tetragonal AuRu$_{2}$Ba$_{2}$B$_{2}$ (No. 139) was studied in DFT-PBEsol, where its resistivity of a square wire of width 8 nm at 300 K equals 73.3 μΩ cm.
Within DFT-PBEsol, cubic CdZr$_{3}$C (No. 221) is found to have a resistivity of a square wire of width 8 nm at 300 K of 46.7 μΩ cm.
Within DFT-PBEsol, trigonal GaSr$_{2}$Si$_{3}$ (No. 156) is found to have a resistivity of a square wire of width 8 nm at 300 K of 54.6 μΩ cm.
Within DFT-PBEsol, cubic ZnNiAs (No. 216) is found to have a resistivity of a square wire of width 8 nm at 300 K of 22.4 μΩ cm.